Simulation summary

Compound & Symmetry & System & Theory & DOS within ~0.4 eV of E$_{F}$ [states/eV per atom] \\
\hline
La$_{2}$Rh$_{3}$ZnP$_{4}$ & No. 115 & neutral vacant Rh site (5-fold site), 30-atom simulation cell & HSE06 & 0.259 \\
TaWS4 & P-6m2 & neutral S vacancy (next to 3 Ta), 24-atom cell & r²SCAN+D3(BJ) & 0.201 \\